Within r2SCAN with HSE06 band edges, zircon-type lutetium vanadate (remark: only lower bounds) is found to have a p-type Fermi-level pinning energy relative to the valence band maximum of 1.18 eV.

Within r2SCAN with HSE06 band edges, Zr3O3N2 (Cmcm) is found to have a p-type Fermi-level pinning energy relative to the valence band maximum of 2.46 eV and an n-type pinning energy below the conduction band minimum of 1.54 eV.

Within r2SCAN with HSE06 band edges, indium orthoniobate (InNbO4) (No. 12) (remark: only lower bounds) is found to have a p-type Fermi-level pinning energy relative to the valence band maximum of 2.31 eV.

Hf2ON2 (P1) was studied in r2SCAN with HSE06 band edges, where its p-type Fermi-level pinning energy relative to the valence band maximum equals 1.79 eV and its n-type pinning energy below the conduction band minimum equals 1.20 eV.

Ba2InNbO6 (Fm-3m) was studied in r2SCAN with HSE06 band edges, where its p-type Fermi-level pinning energy relative to the valence band maximum equals 1.37 eV.

Ba2Y2O5 (No. 12) was studied in r2SCAN with HSE06 band edges (remark: only lower bounds), where its p-type Fermi-level pinning energy relative to the valence band maximum equals 0.69 eV.